Compound  Space group  Case  Method  Remark  Result
triclinic C₆H₁₇SbN₂O₅  P1̄  -  rVV10  doubtful  direction-averaged hole mass mh (harmonic mean) 8.594 m₀
CoPTe  P213  -  PET-OMAD-S (machine-learned potential)  -  incompressibility 134 GPa
B2 AgCd  -  under biaxial strain of +2.25% in the (001) plane, other dimensions fixed  GGA-PBEsol  -  lowest zone-center optical phonon frequency (negative if imaginary) 120.4 cm-1
ZrNiGe4  P4/mmm  -  PET-OMat-S (machine-learned potential)  -  incompressibility 98 GPa